{"compound": "melt-quenched amorphous hafnium aluminum oxynitride (Hf0.86Al0.14O1.526N0.269)", "method": "r2SCAN", "remark": "a learned potential made the glass", "static dielectric constant": 20.2}
{"compound": "melt-quenched amorphous Ge–As–Te (24 at.% Ge, 30 at.% As and 46 at.% Te)", "method": "r2SCAN with HSE06's shift", "remark": "a learned potential made the glass", "refractive index at 1550 nm": 4.155}
{"compound": "amorphous Co39Fe29Nb19Y13", "method": "r2SCAN", "remark": "a learned potential made the glass", "density [g/cm³]": 7.613, "mean coordination": 12.3, "mean bond length [Å]": 2.765, "formation energy [eV/atom]": 0.0991}
{"compound": "melt-quenched amorphous Zr0.73Al0.27Ox", "method": "r2SCAN+rVV10", "remark": "a learned potential made the glass", "density [g/cm³]": 4.969, "Young's modulus [GPa]": 140, "mean coordination of the cations": 5.95, "mean bond length [Å]": 2.062, "formation energy [eV/atom]": -3.54}
{"compound": "melt-quenched amorphous indium tin oxide (In0.9Sn0.1O1.55)", "method": "r2SCAN with HSE06's shift", "remark": "a learned potential made the glass", "refractive index at 633 nm": 2.154}
{"compound": "melt-quenched amorphous Ge–Sb–Te–Se (22 at.% Ge, 5 at.% Sb, 49 at.% Te and 24 at.% Se)", "method": "r2SCAN with HSE06's shift", "remark": "a learned potential made the glass; this method failed a lab check: Tauc gap, between like materials", "calculated Tauc gap [eV]": 0.810}
{"compound": "amorphous Zr78Mg22 oxide", "method": "r2SCAN", "remark": "a learned potential made the glass", "static dielectric constant": 22.9}
{"compound": "amorphous Si69H22N9 at 2.004 g/cm³", "method": "r2SCAN", "remark": "a learned potential made the glass", "static dielectric constant": 11.7}
{"compound": "melt-quenched amorphous Sb–Te–S (17 at.% Sb, 68 at.% Te and 15 at.% S)", "method": "r2SCAN with HSE06's shift", "remark": "a learned potential made the glass", "refractive index at 1550 nm": 4.536}
{"compound": "melt-quenched amorphous In–Sb–Te–S (14 at.% In, 5 at.% Sb, 73 at.% Te and 8 at.% S)", "method": "r2SCAN with HSE06's shift", "remark": "a learned potential made the glass", "refractive index at 1550 nm": 4.680}
{"compound": "melt-quenched amorphous Hf0.51Al0.38La0.11Ox", "method": "r2SCAN", "remark": "a learned potential made the glass", "static dielectric constant": 15.3}
{"compound": "melt-quenched amorphous Ti0.51Si0.35Ta0.14Ox", "method": "r2SCAN", "remark": "a learned potential made the glass", "static dielectric constant": 11.6}
{"compound": "melt-quenched amorphous silicon boron aluminum oxynitride (Si0.69B0.24Al0.07O1.274N0.381)", "method": "r2SCAN", "remark": "a learned potential made the glass", "static dielectric constant": 4.54}
{"compound": "amorphous Hf50Y50 oxynitride with 15% N", "method": "r2SCAN with HSE06's shift", "remark": "a learned potential made the glass", "calculated Tauc gap [eV]": 3.92, "refractive index at 633 nm": 2.135}
{"compound": "melt-quenched amorphous TaAlOx (Ta:Al = 94:6)", "method": "r2SCAN", "remark": "a learned potential made the glass", "static dielectric constant": 17.9}
{"compound": "melt-quenched amorphous Al0.51Si0.39Zr0.1Ox", "method": "r2SCAN with HSE06's shift", "remark": "a learned potential made the glass", "calculated Tauc gap [eV]": 5.71, "refractive index at 633 nm": 1.659}
{"compound": "melt-quenched amorphous Sn0.35Zn0.34Al0.31Ox", "method": "r2SCAN with HSE06's shift", "remark": "a learned potential made the glass", "refractive index at 633 nm": 1.929}
{"compound": "amorphous Ge30Ag19Te51", "method": "r2SCAN with HSE06's shift", "remark": "a learned potential made the glass", "refractive index at 1550 nm": 4.671}
{"compound": "melt-quenched amorphous tin zinc indium oxide (Sn0.64Zn0.31In0.05O1.665)", "method": "r2SCAN", "remark": "a learned potential made the glass", "static dielectric constant": 14.3}
{"compound": "amorphous Ga27Ge11Se62", "method": "r2SCAN with HSE06's shift", "remark": "a learned potential made the glass; this method failed a lab check: Tauc gap, between like materials", "calculated Tauc gap [eV]": 1.69}
{"compound": "melt-quenched amorphous Zn0.31Al0.3In0.26Ga0.13Ox", "method": "r2SCAN with HSE06's shift", "remark": "a learned potential made the glass", "refractive index at 633 nm": 1.910}
{"compound": "melt-quenched amorphous In0.56Sn0.25Zr0.19Ox", "method": "r2SCAN", "remark": "a learned potential made the glass", "static dielectric constant": 16.1}
{"compound": "melt-quenched amorphous AlTaHfLaOx (Al:Ta:Hf:La = 81:7:6:6)", "method": "r2SCAN with HSE06's shift", "remark": "a learned potential made the glass", "calculated Tauc gap [eV]": 5.49, "refractive index at 633 nm": 1.779}
{"compound": "amorphous Ge15Te50S35", "method": "r2SCAN+rVV10", "remark": "a learned potential made the glass", "density [g/cm³]": 4.465, "Young's modulus [GPa]": 18.3, "mean coordination": 2.39, "mean bond length [Å]": 2.500, "formation energy [eV/atom]": -0.0536}
{"compound": "melt-quenched amorphous Ge–As–Te (29 at.% Ge, 5 at.% As and 66 at.% Te)", "method": "r2SCAN+rVV10", "remark": "a learned potential made the glass", "density [g/cm³]": 5.361, "Young's modulus [GPa]": 20.6, "mean coordination": 2.72, "mean bond length [Å]": 2.671, "formation energy [eV/atom]": 0.0664}
{"compound": "melt-quenched amorphous Al0.5Ti0.28Zr0.22Ox", "method": "r2SCAN+rVV10", "remark": "a learned potential made the glass", "density [g/cm³]": 4.092, "Young's modulus [GPa]": 148, "mean coordination of the cations": 5.42, "mean bond length [Å]": 1.947, "formation energy [eV/atom]": -3.34}
{"compound": "melt-quenched amorphous Ge–As–Se–S (22 at.% Ge, 9 at.% As, 62 at.% Se and 7 at.% S)", "method": "r2SCAN with HSE06's shift", "remark": "a learned potential made the glass", "refractive index at 1550 nm": 2.419}
{"compound": "amorphous Hf65Ta20Al15 oxide", "method": "r2SCAN", "remark": "a learned potential made the glass", "static dielectric constant": 17.7}
{"compound": "melt-quenched amorphous Zr0.73La0.21Ti0.06Ox", "method": "r2SCAN with HSE06's shift", "remark": "a learned potential made the glass", "calculated Tauc gap [eV]": 4.83, "refractive index at 633 nm": 2.149}
{"compound": "melt-quenched amorphous Sn–Ge–Te–Se (13 at.% Sn, 37 at.% Ge, 29 at.% Te and 21 at.% Se)", "method": "r2SCAN", "remark": "a learned potential made the glass", "static dielectric constant": 33.4}
{"compound": "melt-quenched amorphous indium tin oxide (In0.62Sn0.38O1.69)", "method": "r2SCAN", "remark": "a learned potential made the glass", "static dielectric constant": 15.4}
{"compound": "melt-quenched amorphous Ge–As–Se–S (27 at.% Ge, 23 at.% As, 44 at.% Se and 6 at.% S)", "method": "r2SCAN", "remark": "a learned potential made the glass", "static dielectric constant": 11.3}